First-principles data

Q: What does HSE06+D3 give for Na3Cd2Cl7 (R-3m)?
A: The ΔEf is -1.62 eV/atom.